Simulation summary

With LDA, we obtain for a (0001) slab of AlRh₃ [No. 194] (d_slab = 4.3 Å) an E_vac − EF of 4.98 eV.